First-principles data

At the transition-state theory on r²SCAN+rVV10 level, the reaction O-H* + HfCp(OMe)3 → O-Hf(C5H5)(OMe)2* + MeOH (HfCp(OMe)3 = (cyclopentadienyl)trimethoxohafnium) at a full inhibitor layer of acetic acid (bound by AcOH + OH* → C2H3O2* + H2O; 6.7 per nm²), less one molecule per cell, on amorphous HfO2 with 6.7 OH per nm² (1.19 nm² cell, gas at 10 Pa) (remark: not checked against measurements; a spectator ligand has slipped on or left its metal; an unconfirmed saddle; one patch of a glass that a learned potential made; other bonds change too; with estimated vibrations) shows a Arrhenius activation energy of the reaction from the adsorbed state (250 °C) of 0.50 eV, a log10 of the prefactor of the reaction from the adsorbed state in s⁻¹ (250 °C) of 7.0, a log10 of the rate constant of the reaction from the adsorbed state in s⁻¹ (250 °C) of 2.3, a log10 of the reverse rate constant in s⁻¹ (250 °C) of 9.0 and a log10 of the reaction probability per collision (250 °C) of -8.4.